At the r²SCAN level, the strontium silver scandium sulfide SrAgScS3 in #11 shows a hole mass along the b-axis of 0.37 m₀, a hole mass 6° off the bc-plane normal of 1.8 m₀ and an effective hole mass along a direction tilted 6° from the c axis of 4.8 m₀.
At the r²SCAN level, Cs3TlV2O8 in P-3m1 shows a basal-plane hole effective mass of 4.1 m₀ and a m*h,∥c of 3.6 m₀.
At the r2SCAN+rVV10 level, P2Se3 in #14 shows an effective hole mass along a direction tilted 7° from the c axis of 0.79 m₀, a hole mass along the b-axis of 2.9 m₀ and a hole mass 7° off the bc-plane normal of 4.2 m₀.
According to r²SCAN, Mg2PtO4 in Imma has a hole eff. mass (a direction) of 1.3 m₀, a m*h,∥c of 1.5 m₀ and a hole mass along the b-axis of 2.8 m₀.
At the r²SCAN level, TlHSeO3 in #2 shows an effective hole mass along a direction tilted 7° from the c axis of 0.93 m₀, an effective mass of holes at an angle of 21° to [111] of 2.4 m₀ and an effective mass of holes at an angle of 19° to [1−10] of 4.5 m₀.
According to r²SCAN, the calcium mercury cadmium fluoride CaHgCdF6 in #102 has a basal-plane hole effective mass of 2.6 m₀ and a m*h,∥c of 18 m₀.
At the r²SCAN level, the calcium tin oxide Ca2SnO4 in #74 shows a hole mass along the b-axis of 1.1 m₀, a m*h,∥c of 2.0 m₀ and a hole eff. mass (a direction) of 3.3 m₀.
At the r2SCAN+U level, Mn3FeSn2(PO4)6 in #1 shows an effective mass of holes at an angle of 21° to [1−1−1] of 2.0 m₀, an effective mass of holes at an angle of 20° to [11−1] of 4.4 m₀ and an effective mass of holes at an angle of 4° to [101] of 7.9 m₀.
According to r2SCAN+rVV10, C15H10BF2NO in #2 has a hole eff. mass (4° from a) of 3.0 m₀ and an effective mass of holes at an angle of 12° to [011] of 13 m₀.
At the r²SCAN level, NaPdIO6 in #163 shows a basal-plane hole effective mass of 5.6 m₀ and a m*h,∥c of 6.2 m₀.
According to r²SCAN, Ag2Hg7P8Br6 in C2/m has a m*h,∥c of 0.44 m₀, a mh* (⊥ bc plane) of 1.4 m₀ and a hole mass along the b-axis of 1.6 m₀.
At the r²SCAN level, trigonal Rb2GeF6 shows a basal-plane hole effective mass of 18 m₀.